Computed values

With HSE06, we obtain for Ag1 Cu3 Rh1 (P2/m) a N(E) within ~0.4 eV of EF of 0.416 states/eV per atom and a formation energy referenced to the R3̄m phases of Rh₂Cu₃ and Ag₂Cu₃ of 93.75 meV atom⁻¹.
With HSE06, we obtain for Cu1 In1 Ti1 (P6₃/mmc) (remark: without LO-TO splitting) a maximum zone-center phonon frequency (no LO-TO splitting) of 230 1/cm.
With r2SCAN, we obtain for C4 Mn1 (Pnnm) (at the lattice parameters of MnB₄) (remark: doubtful) a N(E) within ~0.2 eV of EF of 0.266 states/eV per atom, a spin polarization near the Fermi level of -12.44 % and a maximum atom-resolved spin moment of 1.823 μ_B.
Calculations on Ca1 Ir3 Sc2 (P4/mmm) with r2SCAN yield a volume of 17.5 Å³ per atom.
With PBEsol, we obtain for GaAl2As3 (I-4m2) (-2% uniaxial strain along [001]) a volume of 22.6 Å³ per atom.
With PBEsol, we obtain for InGaO₃ II (P = 3 GPa) a computed E_gap of 1.63 eV. Experiment gives InGaO3 (β-Ga2O3 type, C2/m) at ambient pressure a band gap of 3.3 eV (approximate).
With r2SCAN, we obtain for Cu3 In3 Pd2 (P6̄2m) (at the lattice parameters of Pd₂Au₃In₃) a N(E) within ~0.2 eV of EF of 0.220 states/eV per atom.
With SevenNet-l3i5 (machine-learned potential), we obtain for Ga1 Mg2 Si1 (Amm2) (uniaxially strained by -2.25% along [100]) a volume of 19.5 Å³ per atom.
Calculations on Ge1 La2 Ni3 (P6̄m2) with HISS yield a computed E_gap of 0.00 eV.
With HSE06, we obtain for ordered SnCdS₀.₅Se₁.₅ (R3m) (at the lattice parameters of Sn₂Ge₂SSe₃) a computed direct gap Eg,dir of 0.860 eV.
Calculations on Al1 Mg1 Sc2 (Fm3̄m) with r2SCAN yield a λe-ph of 0.184 and an electronic mean free path at T = 300 K of 8.507 nm.
Calculations on Bi2 O1 Se2 (C2/m) with rVV10 (remark: without LO-TO splitting) yield a maximum zone-center phonon frequency (no LO-TO splitting) of 506 1/cm.
With PBEsol, we obtain for Pb2HfTiO6 (Imm2) a unit-cell edge length a of 5.389 Å, a b-axis lattice constant of 5.409 Å, a length of lattice vector c of 9.619 Å, a ρ of 8.726 g/cm^3, a mean nearest-neighbour distance of 2.052 Å and a shortest O–neighbor distance in the first coordination shell of 1.861 Å.
With HSEsol, we obtain for As1 Ba1 Mn1 (P4/nmm) (remark: doubtful: it relaxed to a cell whose proportions differ from the given one's by over 8%; without LO-TO splitting) a maximum zone-center phonon frequency (no LO-TO splitting) of 213 1/cm.
With r2SCAN, we obtain for ordered Sc₀.₂₅Ga₀.₅Al₀.₂₅N (Cmmm) (under biaxial strain of +1% in the (010) plane) (remark: without LO-TO splitting) a maximum zone-center phonon frequency (no LO-TO splitting) of 700 1/cm.
With HSE03, we obtain for B2 In1 N1 Sb2 (Cm) a volume of 18.4 Å³ per atom.